Calculated properties

compound, system, theory, remark, result
underdense amorphous InGaZnO4 of density 5.53 g/cm³, "Ga atom (bonded to 4 O; to 5 O without the defect; 2.48 Å from the defect) at an O vacancy (charge 0; the missing O was bonded to 2 In and 2 Ga; nearest metals Ga at 1.7 Å, In at 1.8 Å, In at 2.4 Å, Ga at 2.5 Å and In at 3.3 Å)", HSE06 on r2SCAN geometries, such values missed their lab check; a learned potential made the glass, quadrupole interaction constant C_Q of the ⁷¹Ga nucleus 14.5 MHz
amorphous Ga2O3, "Ga atom (bonded to 5 O at 1.78 to 2.06 Å), defect-free, quenched sample 2", r2SCAN with semicore states, such values missed their lab check; a learned potential made the glass, quadrupole interaction constant C_Q of the ⁷¹Ga nucleus -13.0 MHz
a-In-Ga-O (cation ratio In:Ga = 1:1), "Ga atom (bonded to 4 O; 2.95 Å from the defect) at an O vacancy holding two H (charge +2; as one H on metal and a hydroxyl; the missing O was bonded to 1 In and 2 Ga; nearest metals Ga at 1.6 Å, In at 2.1 Å, Ga at 2.7 Å, Ga at 3.0 Å and In at 3.2 Å)", r2SCAN meta-GGA, such values missed their lab check; a learned potential made the glass, quadrupole interaction constant C_Q of the ⁷¹Ga nucleus 9.0 MHz; asymmetry parameter η of the electric field gradient tensor 0.78